* sinoite (disilicon dinitride oxide), complex formed by a nitrogen-on-oxygen antisite defect and fluorine at the oxygen position, charge state 0, Cs symmetry: HSE06 at r2SCAN's lattice mean separation of the defect's nitrogen atom from 2 neighbouring silicon atoms 1.612 Å, mean separation of the defect's fluorine atom from 2 neighbouring silicon atoms 1.784 Å
* α-quartz silica, nitrogen at the oxygen position, defect charge -1, C1 point symmetry: RPBE at r2SCAN's lattice mean separation of the defect's nitrogen atom from 2 neighbouring silicon atoms 1.627 Å
* diamond cubic Si (space group Fd-3m), Ge on Si's site next to interstitial N, charge -1, C1 symmetry: PBEsol at r2SCAN's lattice ⟨d(N–Si)⟩ (defect N, 2 neighbors, 64-site cell, 1 k-point) 1.667 Å